| Compound | Case | Functional | Interatomic separation r(Te-Ga) for the 4 Ga atoms closest to Te [angstrom] | Stretching force constant between tellurium and each of its 4 nearest gallium atoms [eV/Å²] |
|---|---|---|---|---|
| zinc blende GaAs | Te_As defect, q = +1 | DFT-r2SCAN | 2.69 | 3.8 |